| compound | symmetry | case | functional | remark | surface energy [J/m2] | measured |
|---|---|---|---|---|---|---|
| bronze-phase titanium dioxide(100) surface | - | 11.7 Å thick film | SCAN | doubtful: it includes the strain energy of another functional's geometry | 0.9 | TiO2 (rutile, P42/mnm): mean surface energy = 2.2 J/m² (surface enthalpy) |
| AuLiGa(110) surface | No. 216 | 6.4 Å thick film | PBE+D3(BJ) | doubtful: it includes the strain energy of another functional's geometry | 1.0 | - |
| fcc titanium(001) surface | - | 8.1 Å thick film | DFT-r2SCAN | doubtful: it includes the strain energy of another functional's geometry | 1.7 | Ti (P63/mmc): mean surface energy = 1.7 J/m² |
| InGaAlP3(11-20) surface | No. 156 | 7.9 Å thick film | rSCAN | doubtful: it includes the strain energy of another functional's geometry | 0.8 | - |
| TiNbO4(010) surface | No. 65 | 10.2 Å thick film | SevenNet-0 (machine-learned potential) | - | 0.6 | - |
| NaCl-type yttrium bismuthide(110) surface | - | 13.2 Å thick film | WC | doubtful: it includes the strain energy of another functional's geometry | 1.0 | - |
| ordered PtGe0.5Si0.5(010) surface | No. 26 | 11.9 Å thick film | DFT-PBE | doubtful: it includes the strain energy of another functional's geometry | 1.7 | - |
| zinc-blende gallium phosphide(110) surface | - | 5.8 Å thick film | PBEsol+D3(BJ) | doubtful: it includes the strain energy of another functional's geometry | 1.2 | surface energy = 1.9 J/m² (zinc-blende, (110) face) |
| GaAl2N2As(100) surface | No. 119 | 6.8 Å thick film | DFT (LDA) | - | 1.1 | - |
| CdSb2(100) surface | No. 33 | 22.7 Å thick film | DFT-PBE | - | 0.2 | - |
| CoPt2Cu(110) surface | No. 47 | 6.5 Å thick film | revPBE | doubtful: it includes the strain energy of another functional's geometry | 1.6 | - |
| tetragonal hafnium oxide(100) surface | - | 5.4 Å thick film | PW91 | doubtful: it includes the strain energy of another functional's geometry | 1.8 | - |